Calculated properties

crystal	space group	case	functional	remark	Seebeck coefficient (1e+18 cm⁻³ doping, 600 K) [uV/K]	Seebeck coefficient (1e+19 cm⁻³ doping, 600 K) [uV/K]	Seebeck coefficient (1e+20 cm⁻³ doping, 600 K) [uV/K]	Seebeck coefficient (1e+21 cm⁻³ doping, 600 K) [uV/K]
ZnZrO3	R-3c	electrons	HSE06 with spin–orbit coupling	-	-493	-298	-126	-72
α-AlF3	-	p-type transport	HSE06 with spin–orbit coupling	The holes are so heavy that they may hop rather than move in bands, which the calculation assumes	888	690	492	295
BaSeS2	No. 113	conduction electrons	HSE06 with spin–orbit coupling	-	-557	-361	-184	-95
KCa(CO3)F	P-6m2	holes	HSE06 with spin–orbit coupling	-	703	505	306	113
stibnite Sb2S3	Pnma	electrons	HSE06 with spin–orbit coupling	-	-601	-403	-208	-43
Ca2VO3(AsO4)	Cm	holes	r2SCAN with spin–orbit coupling	-	800	601	404	217
CaBi2PdO6	No. 146	conduction electrons	HSE06 with spin–orbit coupling	-	-673	-475	-280	-110
SrGe(PO4)2	C2/c	holes	HSE06 with spin–orbit coupling	-	724	526	331	152
BaSn3Te4	No. 65	p-type transport	HSE06 with spin–orbit coupling	-	411	259	180	87
Ba4PdO6	No. 167	conduction electrons	r2SCAN with spin–orbit coupling	-	-801	-602	-403	-201
Sn6SiO8	No. 186	conduction electrons	r2SCAN with spin–orbit coupling	-	-600	-403	-214	-50
Bi2GeO5	C2/c	holes	r2SCAN with spin–orbit coupling	The holes are so heavy that they may hop rather than move in bands, which the calculation assumes	805	607	408	207